Computed values

Task: estimate the PBEsol result for orthorhombic Ba2Cl3F (Pmc21, no. 26).
Answer: average ε∞ 3.265 and zero-frequency electronic refractive index (directional average) 1.807